formula	symmetry	functional	result
AcCu2Sb2Sr	P-3m1	DFT (r2SCAN)	D_calc 7.15 g/cc; signed distance to the hull of all other phases (positive above) 69 meV per atom; cohesive energy of the solid 3.89 eV per atom; electronic density of states at the Fermi level N(EF) 0.36 per eV per atom
O6ScTaTi	Cmmm	DFT (r2SCAN)	D_calc 6.01 g/cc; cohesive energy of the solid 7.14 eV per atom